Computed values

With r2SCAN+D4, we obtain for Cu6In3AlGa2O12 (P-31m) (remark: doubtful: it includes the strain energy of another functional's geometry) an alloy formation enthalpy from the P3̄m1 parent compounds Cu₂InGaO₄ and Cu₂InAlO₄ of -0.408 meV per atom.